* InGaAl2N4 (Cm): DFT-PBEsol lowest ω_opt(Γ) (< 0 if imaginary) 114.8 cm-1, one-third of the trace of the high-frequency dielectric tensor 5.612, zero-frequency electronic refractive index (directional average) 2.369
* 1T-platinum diselenide (P-3m1), (0001)-plane biaxial strain: +1.6%: PBE+D3(BJ) lowest ω_opt(Γ) (< 0 if imaginary) 154.8 cm-1
* B3PAs2 (Imm2), (100)-plane biaxial strain: +0.8%: DFT-r2SCAN lowest ω_opt(Γ) (< 0 if imaginary) 190.3 cm-1
* Cd2SSe (P-4m2): DFT-PBE lowest ω_opt(Γ) (< 0 if imaginary) 44.39 cm-1
* W3MoO12 (P4), (100)-plane biaxial strain: -1%: PET-OMat-S (machine-learned potential) lowest ω_opt(Γ) (< 0 if imaginary) -137.7 cm-1
* Na2InScO4 (P-3m1): DFT-PBEsol lowest ω_opt(Γ) (< 0 if imaginary) -121.0 cm-1
* Ca2Ti2MnO8 (C2/m): DFT-PBEsol lowest ω_opt(Γ) (< 0 if imaginary) 100.1 cm-1
* Y2Mn2O3S3 (P-4m2): CHGNet 0.3.0 (machine-learned potential) lowest ω_opt(Γ) (< 0 if imaginary) -178.8 cm-1
* YLuCl6 (C2), [100] axis strained uniaxially by -0.5%: PBE+D3(BJ) lowest ω_opt(Γ) (< 0 if imaginary) 49.09 cm-1
* AlNO4 (P3_221): SevenNet-l3i5+D3(BJ) (machine-learned potential) lowest ω_opt(Γ) (< 0 if imaginary) 81.74 cm-1
* LiBi (P4/mmm): DFT-PBEsol lowest ω_opt(Γ) (< 0 if imaginary) 189.5 cm-1
* ThRu2Ge2 (I4/mmm), [110] axis strained uniaxially by +1.6%: PET-OMat-S (machine-learned potential) lowest ω_opt(Γ) (< 0 if imaginary) 77.91 cm-1
* In2GaAlO6 (Cm): DFT-PBE lowest ω_opt(Γ) (< 0 if imaginary) 80.72 cm-1
* tetragonal lead titanate (P4mm): DFT-PBEsol lowest ω_opt(Γ) (< 0 if imaginary) 87.42 cm-1
* NiSnC (F-43m): DFT-PBEsol lowest ω_opt(Γ) (< 0 if imaginary) -152.4 cm-1
* 2H-copper gallium oxide (P6_3/mmc): DFT (LDA) lowest ω_opt(Γ) (< 0 if imaginary) 51.39 cm-1
* cubic hafnium oxide (Fm-3m): PET-OMat-S (machine-learned potential) lowest ω_opt(Γ) (< 0 if imaginary) 235.2 cm-1
* MgZnSe2 (P3m1): DFT-PBEsol lowest ω_opt(Γ) (< 0 if imaginary) 50.05 cm-1, one-third of the trace of the high-frequency dielectric tensor 5.978
* GdNi2Ge2 (I4/mmm): DFT-PBE lowest ω_opt(Γ) (< 0 if imaginary) 61.89 cm-1
* B2 CoGa (Pm-3m), -2.4% uniaxial strain along [110]: PET-OMAD-S (machine-learned potential) lowest ω_opt(Γ) (< 0 if imaginary) 228.8 cm-1
* chalcopyrite AgInS2 (I-42d): DFT-PBEsol lowest ω_opt(Γ) (< 0 if imaginary) 33.56 cm-1
* WMoSe4 (P-6m2), (0001)-plane biaxial strain: +1.2%: GFN1-xTB (tight binding) lowest ω_opt(Γ) (< 0 if imaginary) 19.26 cm-1
* Al2PAs (P-4m2), same cell size and shape as Ga2PAs: DFT-r2SCAN lowest ω_opt(Γ) (< 0 if imaginary) 133.0 cm-1
* La4LiGaO8 (C2/m): SevenNet-0+D3(BJ) (machine-learned potential) lowest ω_opt(Γ) (< 0 if imaginary) 29.81 cm-1